Calculated properties

r²SCAN run on AlNaRb2H6 (Fm-3m, No. 225), substitutional germanium impurity at the aluminum site (GeAl), 1 in every 4 substituted (remark: doubtful) finished: cell spin magnetic moment = 0.481 μB, largest local spin magnetic moment μ_spin = 0.054 μB
HSE run on Ni5O8 (R-3m, No. 166), substitutional chlorine impurity at the oxygen site (ClO) (3-fold site), 1 in every 16 substituted finished: cell spin magnetic moment = 9 μB, largest local spin magnetic moment μ_spin = 1.771 μB
r2SCAN+rVV10 run on SiBiTe3, substitutional germanium impurity at the bismuth site (GeBi) in a sheet, 1 in every 6 substituted (remark: doubtful) finished: cell spin magnetic moment = 0.495 μB, largest local spin magnetic moment μ_spin = 0.055 μB
GGA-PBEsol run on Be4NaAs3 (P4/mmm, No. 123), neutral interstitial hydrogen atom (H_i), 64 atoms/cell (remark: doubtful: the moment doesn't fit the electron count, so bands are partly filled on this k-mesh) finished: cell spin magnetic moment = 0.819 μB, largest local spin magnetic moment μ_spin = 0.329 μB
GGA-PBEsol run on Hg2AsCl2 (C2/m, No. 12), neutral arsenic vacancy defect (VAs) (site 2 of 2), 40 atoms/cell (remark: doubtful) finished: cell spin magnetic moment = 0.334 μB, largest local spin magnetic moment μ_spin = 0.028 μB
r²SCAN run on GaBaBO3F2 (P6_3/m, No. 176), substitutional zinc impurity at the gallium site (ZnGa), 1 in every 6 substituted finished: cell spin magnetic moment = 1 μB, largest local spin magnetic moment μ_spin = 0.119 μB
r²SCAN run on rhombohedral perovskite AlBiO3, substitutional vanadium impurity at the bismuth site, 1 in every 8 substituted finished: cell spin magnetic moment = 2 μB, largest local spin magnetic moment μ_spin = 1.691 μB
HLE16 run on HfY2MgO6 (P2_1/c, No. 14), neutral yttrium vacancy defect (VY), 40 atoms/cell finished: cell spin magnetic moment = 3.001 μB, largest local spin magnetic moment μ_spin = 0.752 μB